| crystal | symmetry | functional | remark | formation energy from the elements [eV atom⁻¹] |
|---|---|---|---|---|
| Cu4NiAl5 intermetallic | P4/mmm, #123 | vdW-DF-C09 | - | -0.26 |
| NiCN2 | Cmcm, #63 | LDA | doubtful: it includes the strain energy of another functional's geometry | 0.08 |